DFT results

Task: estimate the MPB, on r2SCAN+rVV10 with the gap of HSE06 result for LiSiB6 [Imma, #74] (remark: the shortest wavelength that was tried).
Answer: shortest wavelength with anomalous dispersion in a waveguide 648 nm

Task: estimate the MPB, on r2SCAN with the gap of HSE06 result for trirutile-type Al2TeO6.
Answer: shortest wavelength with anomalous dispersion in a waveguide 542 nm

Task: estimate the MPB, on r2SCAN with the gap of HSE06 result for thorium silicate [I4_1/a, #88].
Answer: shortest wavelength with anomalous dispersion in a waveguide 519 nm

Q: What does MPB, on r2SCAN with the gap of G0W0 from r2SCAN give for orthorhombic SrSnO3 [Pnma] (gap: G0W0)?
A: The shortest wavelength with anomalous dispersion in a waveguide is 613 nm.

Q: What does MPB, on r2SCAN with the gap of HSE06 give for GeSiB5 [C2] (remark: the shortest wavelength that was tried)?
A: The shortest wavelength with anomalous dispersion in a waveguide is 697 nm.

Q: What does MPB, on r2SCAN with the gap of G0W0 from r2SCAN give for GaAlTeO6 [P4_2nm, #102] (gap: G0W0)?
A: The shortest wavelength with anomalous dispersion in a waveguide is 514 nm.

Q: What does MPB, on r2SCAN with the gap of HSE06 give for MoSe2 [R3m] (remark: the shortest wavelength that was tried)?
A: The shortest wavelength with anomalous dispersion in a waveguide is 1208 nm.

Q: What does MPB, on r2SCAN with the gap of G0W0 from r2SCAN give for LaB3O6 [R3] (gap: G0W0)?
A: The shortest wavelength with anomalous dispersion in a waveguide is 442 nm.

Task: estimate the MPB, on r2SCAN with the gap of HSE06 result for ThTeS [R3m, #160].
Answer: shortest wavelength with anomalous dispersion in a waveguide 759 nm

Q: What does MPB, on r2SCAN with the gap of HSE06 give for BiMgSiBO6 [P21/c]?
A: The shortest wavelength with anomalous dispersion in a waveguide is 618 nm.

Task: estimate the MPB, on r2SCAN+rVV10 with the gap of HSE06 result for wurtzite beryllium sulfide.
Answer: shortest wavelength with anomalous dispersion in a waveguide 544 nm

Task: estimate the MPB, on r2SCAN+rVV10 with the gap of HSE06 result for Li2CdTe2 [P3m1, #156].
Answer: shortest wavelength with anomalous dispersion in a waveguide 883 nm

Task: estimate the MPB, on r2SCAN with the gap of HSE06 result for LiIn4AlS8 [F-43m].
Answer: shortest wavelength with anomalous dispersion in a waveguide 739 nm

Q: What does MPB, on r2SCAN with the gap of HSE06 give for BaMgThTiO6 [Pc, #7]?
A: The shortest wavelength with anomalous dispersion in a waveguide is 599 nm.

Task: estimate the MPB, on r2SCAN with the gap of HSE06 result for Ba2Sr2LaAl3Ta2O15 [R-3m].
Answer: shortest wavelength with anomalous dispersion in a waveguide 574 nm

Q: What does MPB, on r2SCAN with the gap of HSE06 give for Ca16Si14BAsN32 [P2]?
A: The shortest wavelength with anomalous dispersion in a waveguide is 572 nm.

Task: estimate the MPB, on r2SCAN with the gap of HSE06 result for LiMg2Be8AlN8 [P312].
Answer: shortest wavelength with anomalous dispersion in a waveguide 497 nm

Q: What does MPB, on r2SCAN with the gap of HSE06 give for AlSiS3 [Cmc2_1, #36] (gap: HSE06)?
A: The shortest wavelength with anomalous dispersion in a waveguide is 631 nm.

Q: What does MPB, on r2SCAN with the gap of HSE06 give for Ga2SnGeO7 [P-1, #2]?
A: The shortest wavelength with anomalous dispersion in a waveguide is 571 nm.

Q: What does MPB, on r2SCAN+rVV10 with the gap of HSE06 give for ordered Hg0.25Cd0.75Te [P-43m, #215]?
A: The shortest wavelength with anomalous dispersion in a waveguide is 1389 nm.

Q: What does MPB, on r2SCAN with the gap of HSE06 give for dolomite-type MgSn(BO3)2?
A: The shortest wavelength with anomalous dispersion in a waveguide is 563 nm.

Task: estimate the MPB, on r2SCAN with the gap of HSE06 result for Al2TiSn3Ta2O16 [P2, #3].
Answer: shortest wavelength with anomalous dispersion in a waveguide 623 nm

Q: What does r2SCAN+D4 with the gap of HSE06 give for silicon monosulfide [Pnma, #62]?
A: The shortest wavelength with anomalous dispersion in a waveguide is 2388 nm.

Task: estimate the MPB, on r2SCAN+rVV10 with the gap of G0W0 from r2SCAN result for Bi2SbAsO8 [P-1, #2] (gap: G0W0).
Answer: shortest wavelength with anomalous dispersion in a waveguide 567 nm